Ta(N(CH3)2)2 adsorbed on Al-terminated Al3Ta(110)
functional: rev-vdW-DF2
shortest adsorbate-surface Ta-Ta bond length: 2.63 Å
shortest adsorbate-to-substrate Ta–Al bond distance: 2.80 Å
shortest adsorbate-to-substrate N–Al bond distance: 2.06 Å
Ta-N bond length of the adsorbed species: 2.15 Å
C-N bond length of the adsorbed species: 1.48 Å

Ta(HBr)(NH)Br₄ adsorbate on an ε-TaN(10-11) slab with N termination
functional: rev-vdW-DF2
remark: some starts fell apart, so it may be short-lived
shortest adsorbate-surface Ta-Ta bond length: 3.52 Å
shortest adsorbate-to-substrate Br–Ta bond distance: 2.73 Å
shortest adsorbate-to-substrate N–Ta bond distance: 2.19 Å
max. Ta-Br bond length (adsorbate): 3.03 Å
Br-H bond length of the adsorbed species: 1.44 Å
Ta-N bond length of the adsorbed species: 1.94 Å